| formula | case | method | remark | O 1s binding energy (referenced to the vacuum level of the adsorbate-free surface, calibrated to one measured line) [eV] | O 1s CLS relative to the substrate component [eV] | initial-state contribution to the substrate-referenced oxygen 1s binding-energy shift [eV] | final-state term of ΔE$_B$(O 1s) relative to the substrate peak [eV] |
|---|---|---|---|---|---|---|---|
| fluorinated ($\bar{1}$11) surface of monoclinic HfO$_2$ with 18.3 F atoms per nm² | surface O atom (bonded to 3 Hf; 3.3 Å below the adsorbate-free surface's top heavy atom; one of 2 alike) beside intact adsorbed SiMe3(OMe), coverage = 0.76/nm2 | r2SCAN ΔSCF on r2SCAN+rVV10 geometries | its lab check passed, but had no case like this; the surface is metastable, as it has a lower form; a bond of the surface opens | 537.41 | -0.42 | -0.46 | 0.04 |